Simulation summary

Calculations on the (110) surface of Cr5Mo4 (I4/mmm, no. 139) (12.6 Å thick) with DFT (PBEsol) yield a density of electronic states g(E) within roughly 0.2 eV on either side of the Fermi level of 0.899 states/eV per atom.
With HSE12s, we obtain for α-IrV a calculated band gap Eg of 0.00 eV.
Calculations on the point defect Hf_W in hexagonal WO3 (P6/mmm, no. 191) (11.1% Hf doping) with SOGGA (remark: doubtful: the cells may be in different spin or electronic states, so their differences needn't come from the stated change) yield a total spin magnetic moment of the cell of 0.081 μ_B and a highest spin magnetic moment among all atomic sites of 0.008 μ_B.
With PBEsol+SOC, we obtain for the (100) surface of USbTe (P4/nmm) (4.2 Å film) (remark: doubtful: the run may have ended in a false, metastable or unconverged electronic or spin state) a workfunction of 4.39 eV.
Calculations on the (100) surface of La3Ni2N3P2 (I4/mmm) (3.8 Å film) with PBEsol+DMFT yield a calculated band gap Eg of 0.00 eV.
With vdW-DF-C09, we obtain for the (110) surface of Rh2NiGe (Fm-3m) (8.3 Å film) a density of electronic states g(E) within roughly 0.2 eV on either side of the Fermi level of 1.216 states/eV per atom, a spin polarization around the Fermi energy of -44.89 % and a highest spin magnetic moment among all atomic sites of 0.662 μ_B.
With HSE06+D3(BJ), we obtain for a two-dimensional (2D) nanosheet of ReWS4 (P-1, no. 2) (1L) a calculated lowest direct bandgap of 0.807 eV.
Calculations on the point defect v_Pt⁰ (site 2 of 2) in Pt4TiS10 (P-3m1, no. 164) (45-atom cell, chemical potentials of the pure elements) with PET-OMat-S+D3(BJ) (machine-learned potential) yield an E_form of 4.19 eV.
Calculations on MoZrO4 (I41/amd, no. 141) with MACE-MPA-0 (machine-learned potential) yield a wavenumber of the lowest-lying optical phonon at the Brillouin zone centre (negative if imaginary) of -87.56 cm-1.
With DFT-LDA, we obtain for the (101) surface of BaSr2In3 (P4/mmm) (7.7 Å film) (remark: doubtful: it includes the strain energy of another functional's geometry) a surface energy γ of 0.73 J/m2.
Calculations on a (100) thin film of PdLaSb2 (roughly 9 Å in thickness, outermost Sb sites occupied by Bi) with DFT (PBEsol) yield a workfunction of 3.72 eV.
Calculations on the (11-20) surface of RhHf3S6 (R-3, no. 148) (6.1 Å thick) with DFT (PBEsol) yield a density of electronic states g(E) within roughly 0.2 eV on either side of the Fermi level of 0.341 states/eV per atom.
Calculations on the (111) surface of Cu3Au-type Mn3Sb (8.7 Å thick) with DFT-LDA yield a workfunction of 4.27 eV.
Calculations on the point defect v_Ge⁰ (site 1 of 5) in Sn6Ge5Si (P3m1, no. 156) (supercell of 36 atoms) with r2SCAN meta-GGA yield a density of electronic states g(E) within roughly 0.4 eV on either side of the Fermi level of 0.207 states/eV per atom.
Calculations on the (11-20) surface of CaGeO3 (R-3, no. 148) (5.2 Å thick) with DFT (PBEsol) yield a surface energy γ of 0.82 J/m2.
With DFT-LDA, we obtain for the point defect v_B⁰ in Cr5B2Ge (I4/mcm, no. 140) (32-atom cell, chemical potentials of the pure elements) (remark: doubtful: it includes the strain energy of another functional's geometry) an E_form of 2.62 eV.